Simulation summary

crystal  space group  case  functional  result  experiment
Al2S3  R-3c  -  DFT (r2SCAN)  density 2.89 g/cm³; cohesive energy 4.42 eV atom⁻¹  density 2.36 g/cm³ (γ); Al2S3 (P61): cohesive energy 4.59 eV per atom (heats of formation)
monoclinic Mo2P3  C2/m, No. 12  -  DFT (r2SCAN)  density 6.09 g/cm³; signed distance to the hull of all other phases (positive above) 81 meV per atom; cohesive energy 4.82 eV atom⁻¹; N(EF) 0.30 per eV per atom  -
triclinic Ag40Au15Al  P1, No. 1  -  DFT (r2SCAN)  density 12.48 g/cm³; signed distance to the hull of all other phases (positive above) 21 meV per atom; cohesive energy 3.08 eV atom⁻¹; N(EF) 0.26 per eV per atom  -
tetragonal CaTa2Ir2  I4/mmm, No. 139  -  DFT (r2SCAN)  density 12.72 g/cm³; signed distance to the hull of all other phases (positive above) -17 meV per atom; cohesive energy 7.02 eV atom⁻¹; N(EF) 0.54 per eV per atom  -
orthorhombic HgCd3Se4  Pmn2_1, No. 31  -  r2SCAN+rVV10  density 6.20 g/cm³; signed distance to the hull of all other phases (positive above) 11 meV per atom; cohesive energy 2.54 eV atom⁻¹  -
tetragonal MgCd4S5  I-4m2, No. 119  -  r2SCAN+rVV10  density 4.30 g/cm³; signed distance to the hull of all other phases (positive above) 14 meV per atom; cohesive energy 3.21 eV atom⁻¹  -
orthorhombic ScTe5  Cmcm, No. 63  -  hybrid DFT (HSE06)  density 5.31 g/cm³; signed distance to the hull of all other phases (positive above) 54 meV per atom  -
hexagonal SrIn2As2  P6_3/mmc, No. 194  -  r2SCAN+rVV10  density 5.52 g/cm³; signed distance to the hull of all other phases (positive above) -61 meV per atom; cohesive energy 3.46 eV atom⁻¹  -
tetragonal Rb4HfSe4  P4_2/nmc, No. 137  -  r2SCAN+rVV10  density 4.10 g/cm³; signed distance to the hull of all other phases (positive above) -35 meV per atom; cohesive energy 3.81 eV atom⁻¹  -
rhombohedral Zr3Ru4In  R-3m, No. 166  -  DFT (r2SCAN)  density 9.68 g/cm³; signed distance to the hull of all other phases (positive above) -47 meV per atom; cohesive energy 6.21 eV atom⁻¹; N(EF) 0.45 per eV per atom  -
tetragonal Cd2SnGeP4  I-4, No. 82  -  DFT (r2SCAN)  density 4.68 g/cm³; signed distance to the hull of all other phases (positive above) 3 meV per atom; cohesive energy 3.02 eV atom⁻¹  -
SrBi2Nb2O9  Cmc21  -  DFT (r2SCAN)  density 7.13 g/cm³; signed distance to the hull of all other phases (positive above) -18 meV per atom; cohesive energy 5.69 eV atom⁻¹  density 7.275 g/cm³ (from XRD lattice parameters)
rhombohedral ZrNb2Fe9  R-3m, No. 166  -  DFT (r2SCAN)  density 7.92 g/cm³; signed distance to the hull of all other phases (positive above) 31 meV per atom; cohesive energy 5.08 eV atom⁻¹; N(EF) 0.65 per eV per atom  -
orthorhombic HfZr2N4  Pnma, No. 62  -  DFT (r2SCAN)  density 8.47 g/cm³; signed distance to the hull of all other phases (positive above) 50 meV per atom; cohesive energy 7.05 eV atom⁻¹  -
rhombohedral BiScS3  R3c, No. 161  -  r2SCAN+rVV10  density 4.91 g/cm³; signed distance to the hull of all other phases (positive above) 41 meV per atom; cohesive energy 4.49 eV atom⁻¹  -
orthorhombic Pt3Si  Pnma, No. 62  -  DFT (r2SCAN)  density 17.17 g/cm³; signed distance to the hull of all other phases (positive above) 72 meV per atom; cohesive energy 5.96 eV atom⁻¹; N(EF) 0.23 per eV per atom  density 17.19 g/cm³ (β, CFe3 type)
cubic Nd2O3  -  -  DFT (r2SCAN)  density 6.47 g/cm³; signed distance to the hull of all other phases (positive above) -459 meV per atom  density 6.515 g/cm³ (cubic)
orthorhombic LaNiGe2  Cmcm, No. 63  -  DFT (r2SCAN)  density 7.36 g/cm³; signed distance to the hull of all other phases (positive above) -47 meV per atom; cohesive energy 4.90 eV atom⁻¹; N(EF) 0.45 per eV per atom  -
tetragonal Ta3Te2  I4/mmm, No. 139  -  DFT (r2SCAN)  density 11.47 g/cm³; signed distance to the hull of all other phases (positive above) 40 meV per atom; cohesive energy 5.96 eV atom⁻¹; N(EF) 0.47 per eV per atom  -
Ba3CrO5  I4/mcm  -  DFT (r2SCAN)  density 5.81 g/cm³; signed distance to the hull of all other phases (positive above) -9 meV per atom; cohesive energy 5.43 eV atom⁻¹  -
palmierite-type Ba3Nb2O8  -  -  DFT (r2SCAN)  density 5.32 g/cm³; signed distance to the hull of all other phases (positive above) 24 meV per atom; cohesive energy 6.37 eV atom⁻¹  -
triclinic LuMoO4  P-1, No. 2  nonmagnetic calculation  DFT (r2SCAN)  density 7.42 g/cm³; cohesive energy 6.38 eV atom⁻¹  -
HfCo2Al5  I4/mmm  -  DFT (r2SCAN)  density 6.33 g/cm³; signed distance to the hull of all other phases (positive above) 14 meV per atom; cohesive energy 4.70 eV atom⁻¹; N(EF) 0.37 per eV per atom  -
tetragonal Cd5OS4  I-4, No. 82  -  DFT (r2SCAN)  density 5.06 g/cm³; signed distance to the hull of all other phases (positive above) 39 meV per atom; cohesive energy 2.86 eV atom⁻¹  -
Cu2PSe4  I-42m  -  DFT (r2SCAN)  density 4.99 g/cm³; signed distance to the hull of all other phases (positive above) -8 meV per atom; cohesive energy 3.22 eV atom⁻¹; N(EF) 0.97 per eV per atom  -
Hf11N12  P-1  -  DFT (r2SCAN)  density 12.89 g/cm³; signed distance to the hull of all other phases (positive above) -1 meV per atom; cohesive energy 7.51 eV atom⁻¹; N(EF) 0.22 per eV per atom  -
monoclinic RhTa11N12  C2, No. 5  -  DFT (r2SCAN)  density 14.52 g/cm³; signed distance to the hull of all other phases (positive above) 133 meV per atom; cohesive energy 7.43 eV atom⁻¹; N(EF) 0.16 per eV per atom  -
Cu2CdSiS4  Pmn21  -  DFT (r2SCAN)  density 4.30 g/cm³; signed distance to the hull of all other phases (positive above) -17 meV per atom; cohesive energy 3.81 eV atom⁻¹  density 4.258 g/cm³ (wurtz-stannite, 300 K, X-ray)
hexagonal ThFeCo4  P-6m2, No. 187  -  DFT (r2SCAN)  density 10.04 g/cm³; signed distance to the hull of all other phases (positive above) 88 meV per atom; cohesive energy 4.94 eV atom⁻¹; N(EF) 1.39 per eV per atom  -
tetragonal Ca2Mg2As2O  I4/mmm, No. 139  -  r2SCAN+rVV10  density 3.72 g/cm³; signed distance to the hull of all other phases (positive above) 6 meV per atom; cohesive energy 4.20 eV atom⁻¹  -
monoclinic Ni2Mn3O8  C2/m, No. 12  -  DFT (PBEsol)  density 5.55 g/cm³; signed distance to the hull of all other phases (positive above) 43 meV per atom  -
orthorhombic Ni6SiB2  Immm, No. 71  -  DFT (r2SCAN)  density 7.93 g/cm³; signed distance to the hull of all other phases (positive above) 25 meV per atom; cohesive energy 5.35 eV atom⁻¹; N(EF) 0.54 per eV per atom  -